DFT results

Sr₂YSbO₆ [Fm-3m] was studied in HSE, where its calculated smallest direct gap equals 5.50 eV.
scandium cadmium nitride (Sc₃CdN) [Pm-3m] was studied in r²SCAN, where its theoretical density equals 4.91 g cm⁻³, its formation energy ΔE_cp relative to the most competing phases equals -99 meV/atom, its cohesive energy of the solid equals 4.71 eV per atom and its total DOS at the Fermi energy equals 0.16 per eV per atom.
Within r2SCAN+rVV10, potassium tetrafluoroargentate (KAgF₄) [I4/mcm] is found to have a net magnetic moment μ of 0.00 μ_B/atom.
Within r2SCAN, from the optical spectrum, barium nickel silicide (BaNi₂Si₂) [Cmcm] is found to have an intraband plasma energy ħω_p of 3.21 eV.
cubic sodium tungsten bronze Na₃W₄O₁₂ [Im-3] was studied in PBEsol, quasi-harmonic to first order, where its PBEsol mean coefficient of linear thermal expansion (CLTE) between 300 and 1000 K equals 10.8 10⁻⁶/K, its direction-averaged linear CTE at 300 K from PBEsol equals 9.5 10⁻⁶/K, its GGA-PBEsol mean Grüneisen coefficient at 300 K equals 1.56 and its thermal pressure coefficient αK_T at 300 K (PBEsol) equals 4.20 MPa/K.
CsI [Fm-3m] was studied in r²SCAN, where its calculated smallest direct gap equals 4.48 eV. As measured, CsI (B2 (CsCl-type), Pm-3m) has a band gap of 6.3 eV.
lithium calcium titanium oxide (Li₂CaTiO₄) [I-42m] was studied in GGA-PBE, where its E_form equals -2.71 eV per atom.
Within r2SCAN, of the electrons alone, rubidium zinc telluride (Rb₂ZnTe₃) [C2/m] is found to have a refr. index of 2.281 and a Δn of 0.456.